Computed values

the SiH(CH3)2(N(CH3)2) + SiH3CH3 product channel of the gas-phase SiH(CH3)3 + SiH3N(CH3)2 reaction was studied in PW6B95-D3(BJ)//ωB97X-D3(BJ) (remark: not checked against measurements), where its activation enthalpy at 298 K (from separated reactants, singlet path) equals 182.0 kJ/mol. the gas-phase reaction SiBr2I2 + HI → SiBrI3 + HBr was studied in PW6B95-D3(BJ)//ωB97X-D3(BJ) (remark: the same calculation in ωB97M-V missed its lab check on activation energies), where its activation enthalpy at 298 K (from separated reactants, singlet path) equals 155.8 kJ/mol. the gas-phase reaction Ti(NH2)Br3 + NH3 → Ti(NH2)2Br2 + HBr was studied in PW6B95-D3(BJ)//ωB97X-D3(BJ) (remark: the same calculation in ωB97M-V missed its lab check on activation energies; the saddle lies below the separated products), where its activation enthalpy at 298 K (from separated reactants, singlet path) equals 56.5 kJ/mol. the homogeneous gas-phase addition reaction Nb((CH3)3CN)(N(CH3)2)3 + SiH2Cl2 → Nb(SiH2ClNC(CH3)3)(N(CH3)2)3Cl was studied in PBE0-D3(BJ)//ωB97X-D3(BJ) (remark: not checked against measurements; a far lower saddle may exist), where its activation enthalpy at 298 K (from separated reactants, singlet path) equals -13.7 kJ/mol. Within PW6B95-D3(BJ)//ωB97X-D3(BJ), the gas-phase protolysis SiCl(CH3)3 + CH3C(O)OH → SiCl(CH3)2(OC(CH3)(O)) + CH4 (remark: the same calculation in ωB97M-V missed its lab check on activation energies) is found to have an activation enthalpy at 298 K (from separated reactants, singlet path) of 140.7 kJ/mol. the gas-phase reaction MoCp2 + B(OH)(OSiH3)2 → MoH(OB(OSiH3)2)Cp2 (second reactant: a molecular model of boron's hydroxyl; surface modeled: silica) was studied in PBE0-D3(BJ)//ωB97X-D3(BJ) (remark: not checked against measurements), where its activation enthalpy at 298 K (from separated reactants, triplet path) equals 88.7 kJ/mol. the gas-phase abstraction Ni(Me-amd)2 + H → Ni(CH3NC(CH3)NCH2)(Me-amd) + H2 (Me-amd: N,N'-dimethylacetamidinate) was studied in PBE0-D3(BJ)//ωB97X-D3(BJ) (remark: the same calculation in ωB97M-V missed its lab check on activation energies; spin-contaminated), where its activation enthalpy at 298 K (from separated reactants, doublet path) equals -21.0 kJ/mol. Within PW6B95-D3(BJ)//ωB97X-D3(BJ), the gas-phase abstraction Hf(N(CH3)2)3Cp + CH3 → Hf(CH3NCH2)(N(CH3)2)2Cp + CH4 (remark: the same calculation in ωB97M-V missed its lab check on activation energies) is found to have an activation enthalpy at 298 K (from separated reactants, doublet path) of 15.2 kJ/mol. Within PW6B95-D3(BJ)//ωB97X-D3(BJ), the gas-phase reaction WCl4F2 + HF → WCl3F3 + HCl (remark: the same calculation in ωB97M-V missed its lab check on activation energies) is found to have an activation enthalpy at 298 K (from separated reactants, singlet path) of 65.5 kJ/mol. Within r2SCAN-D4//ωB97X-D3(BJ), the gas-phase ligand exchange GeH(CH2CH3)3 + Zn(C2H5)2 → Ge(CH2CH3)4 + ZnH(C2H5) (remark: not checked against measurements) is found to have an activation enthalpy at 298 K (from separated reactants, singlet path) of 119.8 kJ/mol. the gas-phase ligand exchange TaH2F3 + SiH4 → TaH3F2 + SiH3F was studied in PW6B95-D3(BJ)//ωB97X-D3(BJ) (remark: not checked against measurements), where its activation enthalpy at 298 K (from separated reactants, singlet path) equals 52.5 kJ/mol. Within PW6B95-D3(BJ)//ωB97X-D3(BJ), the gas-phase protolysis Ru(MeCp)2 + HCl → Ru(MeCp)Cl + MeCpH (MeCpH: 1-methylcyclopentadiene) (remark: the same calculation in ωB97M-V missed its lab check on activation energies; the saddle lies below the separated products) is found to have an activation enthalpy at 298 K (from separated reactants, singlet path) of 131.4 kJ/mol. Within PW6B95-D3(BJ)//ωB97X-D3(BJ), the gas-phase protolysis Si(CH3)4 + CH3C(O)OH → Si(CH3)3(OC(CH3)(O)) + CH4 (remark: the same calculation in ωB97M-V missed its lab check on activation energies) is found to have an activation enthalpy at 298 K (from separated reactants, singlet path) of 164.1 kJ/mol. the gas-phase protolysis Ti(N(CH3)2)4 + (CH3)2NNH2 → Ti(CH3N(CH3)NH)(N(CH3)2)3 + HN(CH3)2 was studied in PBE0-D3(BJ)//ωB97X-D3(BJ) (remark: the same calculation in ωB97M-V missed its lab check on activation energies), where its activation enthalpy at 298 K (from separated reactants, singlet path) equals 29.5 kJ/mol. Within PW6B95-D3(BJ)//ωB97X-D3(BJ), the gas-phase silylation reaction MoBr4 + Si2Cl6 → Mo(SiCl3)Br3 + SiBrCl3 (remark: not checked against measurements) is found to have an activation enthalpy at 298 K (from separated reactants, triplet path) of 139.1 kJ/mol. the gas-phase oxidative addition CuI + CH4 → CuH(CH3)I was studied in PBE0-D3(BJ)//ωB97X-D3(BJ) (remark: the same calculation in ωB97M-V missed its lab check on activation energies), where its activation enthalpy at 298 K (from separated reactants, triplet path) equals 328.2 kJ/mol.